Within vdW-DF3-opt1, Nb substituting for V (site 1 of 3) in V5Al in C2/m (1 in 20) is found to have an electronic DOS in a window of about ±0.4 eV centered on the Fermi energy of 1.108 states/eV per atom.
Within r²SCAN, a slab model of the (100) surface of BaRuZnP (thickness ≈ 8 Å, indices referred to the ordered cell) is found to have a workfunction of 2.8 eV.
Within r²SCAN, the (001) face of ZrBi in #129 (film thickness 12.5 Å) is found to have a surface energy γ of 0.2 J/m².
The (001) face of Ru4Ni in #71 (film thickness 13.1 Å) was studied in r²SCAN, where its surface energy γ equals 2.8 J/m².